1. Ge2Sc2S2Te3 (space group Cm), at 1.5 GPa: r2SCAN meta-GGA distance from scandium to the furthest atom in its first coordination sphere 2.988 Å, relative volume variation -3.368 %
2. TiTaSi2 (space group Pm), at 7.5 GPa: r2SCAN meta-GGA mean density of states in a window of roughly ±0.4 eV centred on EF 0.481 states/eV per atom
3. Hf4CoIr3Sb4 (space group P-43m), +1.5% uniaxial strain along [111]: GGA-PBEsol orientationally averaged effective hole mass (harmonic average) 0.339 mₑ, strain energy 2.780 meV per atom, tension-positive uniaxial stress 3.015 GPa
4. alpha-Co (space group P63/mmc), -2% biaxial strain in the (0001) plane: MEAM (force field) strain energy 11.04 meV per atom, mean in-plane stress σ∥ (positive = tensile) -8.337 GPa